First-principles data

* Ni5In in C2/m: PBEsol formation energy -0.01 eV per atom
* Cs2LiRhF6 in P-3m1: HSE06 calculated energy gap 4.77 eV
* InTaF6 in R-3: HSE06 average volume per atom 26.3 Å3/atom
* monoclinic Br6 Cd1 Th1 in C2/m, no. 12: PET-MAD-S 1.6+D3(BJ) (machine-learned potential) G_H 10.89 GPa, VRH Young's modulus 27.06 GPa, ν (Hill average) 0.243